Task: estimate the r2SCAN-D4/SMD//B3LYP-D4 result for Zr–O bond cleavage in Zr(OH)3-OZr(OH)3 (ZrO2 cluster model) by HF2⁻ and NH4⁺ in aqueous solution (3 additional explicit water molecules, 1 M preassociated etchant, incoming ligand binds to the metal first) (remark: this method missed its lab check; in ωB97M-V/SMD it lies below a neighboring minimum, so is no barrier from that side; includes the metal's uptake of water; the metal may hold too few waters; forms with a further bridge, which can be much lower, were left out).
Answer: Gibbs energy of the third transition state relative to the separated reactants (Zr-F forms, 25 °C) -89.2 kJ/mol and Gibbs energy of the fourth transition state relative to the separated reactants (Zr-O breaks, 25 °C) -103.6 kJ/mol

Q: What does ωB97M-V/C-PCM//B3LYP-D4 give for the aqueous cleavage of the Si-O bond of SiF3-OSi(OH)3 (a cluster model of SiO2) by HF2⁻ with NH4⁺ (3 further explicit waters, etchant at 1 mol/L, its parts already together, associative path) (remark: this method missed its lab check; in ωB97M-V/SMD it lies below a neighboring minimum, so is no barrier from that side)?
A: The Gibbs energy of the third transition state relative to the separated reactants (H transfer, 25 °C) is -22.5 kJ/mol.

Task: estimate the ωB97M-V/C-PCM//B3LYP-D4 result for the wet-etch reaction in which aqueous HF2⁻ breaks the Si-Si bond of silicon modeled as a SiH2(OH)-SiH2OH cluster (associative pathway, 3 additional explicit waters, etchant concentration 1 mol/L) (remark: this method missed its lab check; in ωB97M-V/SMD it lies below a neighboring minimum, so is no barrier from that side).
Answer: Gibbs energy of the third transition state relative to the separated reactants (2 H transfers, 25 °C) 45.4 kJ/mol

Q: What does LC-ωPBE-D3(BJ)/SMD//B3LYP-D4 give for Si–O bond cleavage in the silicon cluster model SiH2(SiH3)-OH by HF in aqueous solution (associative pathway, 3 additional explicit waters, etchant concentration 1 mol/L) (remark: this method missed its lab check; no saddle was found, so a constrained structure stands in for it)?
A: The Gibbs energy of the third transition state relative to the separated reactants (Si-O breaks, 25 °C) is 18.1 kJ/mol.

Task: estimate the ωB97M-V/C-PCM//B3LYP-D4 result for the aqueous cleavage of the Si-N bond of Si(NH2)3-N(SiH3)2 (a cluster model of silicon nitride) by HF with HCl (3 further explicit waters, etchant at 1 mol/L, its parts already together, associative path) (remark: this method missed its lab check; in ωB97M-V/SMD it lies below a neighboring minimum, so is no barrier from that side).
Answer: Gibbs energy of the third transition state relative to the separated reactants (H transfer, 25 °C) -79.2 kJ/mol

Q: What does ωB97M-V/SMD//B3LYP-D4 give for the aqueous cleavage of the Si-Ge bond of Si(SiH3)2(OH)-GeH3 (a cluster model of SiGe) by HF2⁻ (3 further explicit waters, etchant at 1 mol/L, associative path) (remark: this method missed its lab check; in ωB97M-V/SMD it lies below a neighboring minimum, so is no barrier from that side)?
A: The Gibbs energy of the third transition state relative to the separated reactants (H transfer, 25 °C) is 34.4 kJ/mol.

Task: estimate the DLPNO-CCSD(T)/CBS//B3LYP-D4 plus ωB97M-V/SMD solvation result for the H3PO4-induced splitting of the Si–N bond in a water-solvated silicon nitride cluster (Si(NH2)3-NH2) (associative pathway, 3 additional explicit waters, etchant concentration 1 mol/L) (remark: this method missed its lab check).
Answer: Gibbs energy of the third transition state relative to the separated reactants (Si-O forms, 25 °C) -33.3 kJ/mol, Gibbs energy of the fourth intermediate relative to the separated reactants (adduct, 25 °C) -72.2 kJ/mol, Gibbs energy of the fourth transition state relative to the separated reactants (Si-N breaks, 25 °C) -38.0 kJ/mol and Gibbs energy of the product complex relative to the separated reactants (25 °C) -72.4 kJ/mol

Q: What does PBE0-D3(BJ)/SMD//B3LYP-D4 give for Si–O bond scission in Si(CH3)(OH)2–OSiH3 (low-k SiCOH cluster model) by HF together with H3O⁺ in water (associative reaction path, 1 M etchant as a preformed complex, 3 added explicit waters) (remark: this method missed its lab check; in ωB97M-V/SMD it lies below a neighboring minimum, so is no barrier from that side)?
A: The Gibbs energy of the third transition state relative to the separated reactants (Si-O breaks and H transfer, 25 °C) is 45.6 kJ/mol.

Q: What does ωB97M-V/SMD//B3LYP-D4 give for the aqueous cleavage of the Si-N bond of Si(NH2)3-NHSiH3 (a cluster model of silicon nitride) by OH⁻ (3 further explicit waters, etchant at 1 mol/L, associative path) (remark: this method missed its lab check; in ωB97M-V/SMD it lies below a neighboring minimum, so is no barrier from that side)?
A: The Gibbs energy of the third transition state relative to the separated reactants (Si-N breaks, 25 °C) is 60.6 kJ/mol.

Q: What does PBE0-D3(BJ)/SMD//B3LYP-D4 give for the aqueous cleavage of the Hf-N bond of Hf(NH2)3-NHHf(NH2)3 (a cluster model of a nitrogen-rich nitride of Hf) by H2O2 (keeping its O-O bond) (extra explicit waters: 3, etchant: 1 M, path: new group binds to the metal first) (remark: this method missed its lab check; in ωB97M-V/SMD it lies below a neighboring minimum, so is no barrier from that side; includes the metal's uptake of water; the metal may hold too few waters; forms with a further bridge, which can be much lower, were left out)?
A: The Gibbs energy of the third transition state relative to the separated reactants (Hf-N breaks, 25 °C) is -418.5 kJ/mol.

Q: What does DLPNO-CCSD(T)/CBS//B3LYP-D4 plus ωB97M-V/SMD solvation give for HF2⁻-induced Si–O bond scission in Si(CH3)(OH)2–OH (low-k OSG cluster model) in aqueous solution (associative pathway, 3 additional explicit waters, etchant concentration 1 mol/L) (remark: this method missed its lab check)?
A: The Gibbs energy of the third transition state relative to the separated reactants (Si-O breaks, 25 °C) is 41.7 kJ/mol and the Gibbs energy of the product complex relative to the separated reactants (25 °C) is 2.5 kJ/mol.

Q: What does ωB97M-V/SMD//B3LYP-D4 give for the aqueous Si(OSiH3)(OH)2-OH + HF reaction (Si–O cleavage, SiO2 cluster model) (associative pathway, 3 additional explicit waters, etchant concentration 1 mol/L) (remark: this method missed its lab check)?
A: The Gibbs energy of the third transition state relative to the separated reactants (Si-O breaks, 25 °C) is 27.3 kJ/mol and the Gibbs energy of the product complex relative to the separated reactants (25 °C) is -4.5 kJ/mol.

Task: estimate the ωB97M-V/SMD//B3LYP-D4 result for Si–O bond cleavage in SiF3-OSi(OH)F2 (a cluster model of SiO2) by HF together with H3O⁺ in aqueous solution (associative reaction path, 1 M etchant as a preformed complex, 3 added explicit waters) (remark: this method missed its lab check; in ωB97M-V/SMD it lies below a neighboring minimum, so is no barrier from that side).
Answer: Gibbs energy of the third transition state relative to the separated reactants (H transfer, 25 °C) 19.7 kJ/mol and Gibbs energy of the fourth transition state relative to the separated reactants (Si-O breaks, 25 °C) 29.8 kJ/mol

Q: What does LC-ωPBE-D3(BJ)/SMD//B3LYP-D4 give for the aqueous cleavage of the Si-C bond of Si(OH)3-CH2SiH3 (a cluster model of SiC or SiCO) by acid hydrolysis with H3O⁺ (3 further explicit waters, etchant at 1 mol/L, dissociative path) (remark: this method missed its lab check; in ωB97M-V/SMD it lies below a neighboring minimum, so is no barrier from that side; probably too high, as the hydronium must stay beside the bond)?
A: The Gibbs energy of the third transition state relative to the separated reactants (H transfer, 25 °C) is 140.7 kJ/mol.

Task: estimate the PBE0-D3(BJ)/SMD//B3LYP-D4 result for the aqueous cleavage of the Ge-O bond of GeH(GeH3)2-OH (a cluster model of germanium) by HF2⁻ (3 further explicit waters, etchant at 1 mol/L, associative path) (remark: this method missed its lab check; no saddle was found, so a constrained structure stands in for it).
Answer: Gibbs energy of the third transition state relative to the separated reactants (Ge-O breaks, 25 °C) 33.8 kJ/mol

Q: What does LC-ωPBE-D3(BJ)/SMD//B3LYP-D4 give for the aqueous In(OH)2(H2O)-SbH2 + HCl reaction (In–Sb cleavage, InSb cluster model) (3 additional explicit water molecules, 1 M preassociated etchant, incoming ligand binds to the metal first) (remark: this method missed its lab check; the vibrations don't confirm a saddle; includes the metal's uptake of water; the metal may hold too few waters)?
A: The Gibbs energy of the third transition state relative to the separated reactants (In-Sb breaks, 25 °C) is 0.1 kJ/mol.

Task: estimate the PBE0-D3(BJ)/SMD//B3LYP-D4 result for the aqueous cleavage of the Si-H bond of Si(GeH3)2(SiH3)-H (a cluster model of SiGe) by OH⁻ (3 further explicit waters, etchant at 1 mol/L, associative path) (remark: this method missed its lab check; in ωB97M-V/SMD it lies below a neighboring minimum, so is no barrier from that side).
Answer: Gibbs energy of the third transition state relative to the separated reactants (H transfer, 25 °C) 54.9 kJ/mol

Task: estimate the LC-ωPBE-D3(BJ)/SMD//B3LYP-D4 result for the breaking of the silicon-silicon bond in SiH2(OH)-SiH3 (a molecular model of silicon) by the F⁻ ion in water (associative pathway, 3 additional explicit waters, etchant concentration 1 mol/L) (remark: this method missed its lab check; in ωB97M-V/SMD it lies below a neighboring minimum, so is no barrier from that side).
Answer: Gibbs energy of the third transition state relative to the separated reactants (H transfer, 25 °C) 65.0 kJ/mol

Task: estimate the LC-ωPBE-D3(BJ)/SMD//B3LYP-D4 result for the aqueous cleavage of the Si-Si bond of SiH(GeH3)2-SiH3 (a cluster model of SiGe) by OH⁻ (3 further explicit waters, etchant at 1 mol/L, associative path) (remark: this method missed its lab check; in ωB97M-V/SMD it lies below a neighboring minimum, so is no barrier from that side).
Answer: Gibbs energy of the third transition state relative to the separated reactants (H transfer, 25 °C) 60.8 kJ/mol

Q: What does ωB97M-V/SMD//B3LYP-D4 give for the NH3-assisted Si(NH2)3-N(SiH3)2 + H2O reaction (aqueous Si–N cleavage, silicon nitride cluster model) (associative pathway, 3 additional explicit waters, etchant concentration 1 mol/L) (remark: this method missed its lab check; in ωB97M-V/SMD it lies below a neighboring minimum, so is no barrier from that side)?
A: The Gibbs energy of the third transition state relative to the separated reactants (2 H transfers, 25 °C) is 40.8 kJ/mol.

Q: What does r2SCAN-D4/SMD//B3LYP-D4 give for the aqueous cleavage of the Sb-O bond of Sb(OH)2-OSb(OH)2 (a cluster model of the native oxide of a III-V compound of Sb) by HF (associative pathway, 3 additional explicit waters, etchant concentration 1 mol/L) (remark: this method missed its lab check; no saddle was found, so a constrained structure stands in for it)?
A: The Gibbs energy of the third transition state relative to the separated reactants (Sb-O breaks, 25 °C) is 1.3 kJ/mol.

Q: What does ωB97M-V/SMD//B3LYP-D4 give for hydrolysis of the Si–N bond in the silicon nitride cluster model Si(NHSiH3)(NH2)2-NH2 by water in aqueous solution (extra explicit H2O: 3, medium: pure water, mechanism: associative) (remark: this method missed its lab check; in ωB97M-V/SMD it lies below a neighboring minimum, so is no barrier from that side)?
A: The Gibbs energy of the third transition state relative to the separated reactants (H transfer, 25 °C) is 1.5 kJ/mol.

Q: What does PBE0-D3(BJ)/SMD//B3LYP-D4 give for the SiF3-OAs(OH)2 + H3PO4 reaction (aqueous, Si-O cleavage, As-doped oxide cluster model) (associative pathway, 3 additional explicit waters, etchant concentration 1 mol/L) (remark: this method missed its lab check; in ωB97M-V/SMD it lies below a neighboring minimum, so is no barrier from that side; a structure keeps a stray imaginary mode)?
A: The Gibbs energy of the third transition state relative to the separated reactants (H transfer, 25 °C) is 24.1 kJ/mol.

Q: What does LC-ωPBE-D3(BJ)/SMD//B3LYP-D4 give for the aqueous cleavage of the Si-Si bond of Si(SiH3)F2-SiH3 (a cluster model of silicon) by HF with acetic acid (3 further explicit waters, etchant at 1 mol/L, its parts already together, associative path) (remark: this method missed its lab check; in ωB97M-V/SMD it lies below a neighboring minimum, so is no barrier from that side)?
A: The Gibbs energy of the third transition state relative to the separated reactants (2 H transfers, 25 °C) is 81.9 kJ/mol.